First-principles data

[rev-vdW-DF2] PoBiBr (space group P3m1): elastic stiffness c13 = 16.69 GPa, elastic stiffness c33 = 31.87 GPa, elastic stiffness c44 = 13.97 GPa, median energy of optical transitions = 2.807 eV, isotropic Poisson ratio (VRH) = 0.276